First-principles data

According to r²SCAN+rVV10, potassium gallium oxide (K2Ga4O7) (P-31m) has a net magnetic moment μ of 0.0 μ_B/atom.
At the DFT (r2SCAN) level, the (0 0 1) surface of Ho2Ir3Ga9 intermetallic (Cmcm) shows a surface energy σ of 1.5 J m-2.
At the DFT (r2SCAN) level, the (0 1 1) surface of ordered BeSn0.875Si0.125As1.5P0.5 (P1) (remark: may be polar) shows a surface energy σ of 0.9 J m-2.
According to derived from HSE06, and from the study of doping limits (r²SCAN, against HSE06's band edges), CuCd2GaTe4 (I-42m) has a width of the Fermi-level window between the doping limits of 0.70 eV.
According to DFT (r2SCAN), the (0 0 1) surface of MnFeAl intermetallic (P4/nmm) (remark: on the Al side of (001), next to Al and Mn) has a dissociative chemisorption energy of N2 with fragments on neighbouring sites at the r²SCAN level of -1.71 eV.
At the r²SCAN+rVV10 level, the (0001) surface of mercury bismuth arsenide (HgBiAs) (P3m1) shows a surface energy σ of 0.4 J m-2.
At the DFT (r2SCAN) level, GeOSc (P4/nmm) shows a formation energy per atom of -2.2 eV atom⁻¹.
In experiments on SrZrO3 (Pnma), the density is 5.48 g/cm³. At the DFT (r2SCAN) level, strontium zirconium oxide (SrZrO3) (Pnma) shows a theoretical density of 5.42 g/cm³, an energy relative to competing phases of -38 meV atom⁻¹ and a cohesive energy per atom of 6.78 eV atom⁻¹.